DFT results

DFT-LDA predicts that trigonal lanthanum yttrium oxide (LaYO3) (P3m1, no. 156) has an E_form of -3.80 eV/atom. revTPSS predicts that CoPtSi (P63/mmc) (remark: doubtful: it includes the strain energy of another functional's geometry) has an E_form of -0.49 eV/atom.